[PET-OMAD-S (machine-learned potential)] V3Cu (space group Cmmm, no. 65) (remark: without LO-TO splitting): top optical phonon = 279 cm⁻¹
[rVV10] C2INO (space group P-1, no. 2): computed smallest direct gap = 1.739 eV